DFT results

| compound | case | functional | remark | core-level Zn 2p3/2 binding-energy shift (relative to the substrate's own line) [eV] |
|---|---|---|---|---|
| bare wurtzite ZnO(10-10) | surface Zn atom (bonded to 3 O, and to Cl of the adsorbate; 0.2 Å below the adsorbate-free surface's top heavy atom) beside the adsorbed product of the step Si2Cl6 → SiCl3* + SiCl3* (SiCl3 = trichlorosilyl), coverage 0.75 per nm² | PBEsol ΔSCF on r²SCAN+rVV10 geometries | its lab check passed, but had no case like this; the product may have lower forms | 0.78 |